[GGA-PBE] LaNiBN(1 0 0) slab in P4/nmm, tetragonal, 5.6 Å film: work function Φ = 2.92 eV
[GGA-PBE] antiperovskite Sr3PbO in Pm-3m, Cl substituting for O, 1 in 7: a = 5.275 Å, average distance from the dopant site to its 6 nearest neighbors = 2.872 Å, relative change in volume per atom = 4.173 %
[r²SCAN] CrSi in P213, neutral H interstitial, 32-atom cell: electronic DOS in a window of about ±0.4 eV centered on the Fermi energy = 0.655 states/eV per atom, spin polarization P close to the Fermi level = 34.86 %, net spin magnetization integrated over the cell = 17.81 μ_B, largest local magnetic moment (spin contribution) = 1.273 μ_B
[r²SCAN] Y2C electride in R-3m, (11-20) surface, 7.1 Å film: γ_surf = 1.35 J/m2
[r²SCAN] Fe2P-type Pt2Ge: a = 6.721 Å, unit-cell parameter c = 3.566 Å, ρ = 16.53 g/cm³, mean NN distance = 2.484 Å, mean Pt–neighbor distance (10 nearest neighbors) = 2.777 Å [expt.: a = 6.67, c = 3.52 Å (C22)]
[GGA-PBE] Zn2SO in P4/mmm, (110) surface, 4.7 Å film: electron affinity χ = 4.34 eV
[GGA-PBE] ordered Si2Sn0.5Ge0.5C in Pm, monoclinic, Bi-for-Ge substitution, 1 in 4: a = 5.169 Å, lattice parameter b = 3.711 Å, unit-cell parameter c = 7.306 Å, average distance from the dopant site to its 3 nearest neighbors = 2.444 Å, relative change in volume per atom = 2.946 %
[GGA-PBEsol] Heusler LiIrGa2(1 1 0) slab, 8.5 Å film: electronic DOS in a window of about ±0.2 eV centered on the Fermi energy = 0.404 states/eV per atom
[GGA-PBEsol] CdZn5Se5Te in Cm, monoclinic: G_Hill = 24.21 GPa, Young's modulus E in the Hill approximation = 63.92 GPa, ν_VRH = 0.320
[GGA-PBEsol] C11b Cr2Al, Sn-for-Al substitution, 1 in 9: electronic DOS in a window of about ±0.4 eV centered on the Fermi energy = 0.804 states/eV per atom
[GGA-PBE] L11 AgSbTe2, neutral missing Te atom, 28-atom cell, from the pure elements: defect formation enthalpy ΔH_f = 1.44 eV
[GGA-PBE] Y2BiO2 in I4/mmm, tetragonal (remark: doubtful): electronic DOS in a window of about ±0.2 eV centered on the Fermi energy = 0.118 states/eV per atom
[GGA-PBE] Hf3SSe2Te3, neutral missing Te atom (site 2 of 3) in a sheet, 27-atom cell, from the pure elements: defect formation enthalpy ΔH_f = 2.35 eV
[revPBE] ordered InP0.5As0.5(11-20) slab in P3m1, trigonal, 4.2 Å film: calculated E_g = 1.97 eV
[r2SCAN+SOC] VWN2 in Imm2: electronic DOS in a window of about ±0.4 eV centered on the Fermi energy = 0.485 states/eV per atom
[GGA-PBEsol] C40 NbSi2 in P6222, (0001) surface, 8.8 Å film: γ_surf = 2.50 J/m2
[LDA] PbCdTe2 in R-3m, rhombohedral, neutral antisite Pb on the Te sublattice, 28-atom cell: electronic DOS in a window of about ±0.4 eV centered on the Fermi energy = 0.264 states/eV per atom
[PBE+D4] KAlF4, (100) film, about 7 Å thick (on the ordered crystal's own axes): electron affinity χ = 2.69 eV
[GGA-PBE] rock-salt ZrN in Fm-3m, neutral O interstitial, 32-atom cell: greatest distance moved by any host atom = 0.292 Å
[PBE+D3(BJ)] BaHg in Pm-3m, cubic, Cd-for-Hg substitution, 1 in 16: electronic DOS in a window of about ±0.4 eV centered on the Fermi energy = 0.753 states/eV per atom
[vdW-DF-C09] Ni2InSn in Fm-3m, (110) surface, 9.0 Å film: γ_surf = 1.08 J/m2
[PW91] MnO, thin (001)-oriented layer, about 11 Å thick (remark: not the ground state): work function Φ = 2.81 eV
[LDA] Sn3SSe2(10-10) slab in P-3m1, trigonal, 14.4 Å film: E_vac − E_VBM = 4.73 eV
[PBE+D3(BJ)] CdZnTe2 in I-42d, (110) surface, 4.5 Å film: calculated smallest direct gap = 2.298 eV